Computed values

formula  case  method  remark  result
melt-quenched amorphous InGaZnO4 (quench rate 270 K/ps)  O atom (bonded to 1 In and 2 Ga; to 1 In and 3 Ga without the defect; 2.96 Å from the defect) at interstitial H (charge +1; as a hydroxyl; nearest metals Ga at 2.5 Å, Ga at 2.6 Å, Ga at 2.7 Å, In at 2.8 Å and Zn at 2.8 Å)  r2SCAN meta-GGA  such values missed their lab check; a learned potential made the glass  ¹⁷O C_Q 3.88 MHz; asymmetry parameter of the nuclear quadrupole interaction 0.40
alpha-quartz O2Si  C atom occupying an O lattice site complexed with a F interstitial defect (C_{O}–F_{i}), charge 0, spin 1/2, about C1 symmetry, nucleus: O with 2 Si at 1.61 to 1.62 Å, 2.74 Å from the atom with the most spin  DD-PBE0 on HSE06 geometries  -  ¹⁷O A_iso -9.27 MHz; oxygen-17 anisotropic hyperfine constant b, defined by A∥ = a + 2b -2.04 MHz; CQ(¹⁷O) -5.25 MHz; site spin magnetisation (Voronoi-cell integration) 0.012 electrons
a-HfO2 (6.7 OH/nm²)  reaction OH* + BuCCH → C6H9* + H2O (BuCCH = 1-hexyne), 1.19 nm² supercell  r²SCAN+rVV10  one patch of a glass that a learned potential made  dTS(H–O) of the bond formed in the reaction 1.20 Å; dTS(Hf–C) of the bond formed in the reaction 2.47 Å; C–H separation at the saddle point for the bond that breaks 1.38 Å; Hf–O separation at the saddle point for the bond that breaks 2.31 Å; lower bound on ν_imag of the transition state 819 cm⁻¹; zero-point energy correction to the transition-state energy relative to the separated reactants -0.07 eV